Simulation summary

LAK on r2SCAN geometries predicts that an O atom (bonded to 1 In and 2 Zn; to 1 In and 3 Zn without the defect; 3.22 Å from the defect) at interstitial H (charge -1; as a hydroxyl; nearest metals Zn at 2.4 Å, Zn at 2.4 Å, Ga at 2.7 Å, In at 3.0 Å and Zn at 3.4 Å) in underdense amorphous InGaZnO4 of density 5.24 g/cm³ (remark: such values missed their lab check; a learned potential made the glass; metals trap two of the electrons, and in HSE06 such forms are almost never as stable as charge +1; includes a lasting rearrangement of the glass) has a quadrupole coupling C_Q of ¹⁷O of 3.26 MHz.